Calculated properties

La on Zr's site in monoclinic ZrO2 [P21/c] (charge 0, spin 1/2, about C1 symmetry, nucleus: Zr with 7 O at 2.03 to 2.33 Å, 3.93 Å from the atom with the most spin) was studied in r2SCAN on HSE06 geometries (remark: a lower, rearranged state exists), where its quadrupole coupling eQVzz/h of ⁹¹Zr equals 23.0 MHz and its net spin on the atom (in its Voronoi cell) equals 0.004 electrons.